DFT results

a-InGaZnO4 at a low density of 4.75 g/cm³, O atom (bonded to 2 In and 1 Zn; 3.26 Å from the defect) at interstitial H (charge -1; as H on metal; nearest metals Zn at 1.6 Å, In at 2.5 Å, Zn at 2.7 Å, Zn at 3.0 Å and In at 3.1 Å) by LAK on r²SCAN geometries (remark: such values missed their lab check; a learned potential made the glass; usually not the lowest form at this charge; includes a lasting rearrangement of the glass) -> ¹⁷O QCC (C_Q) 4.19 MHz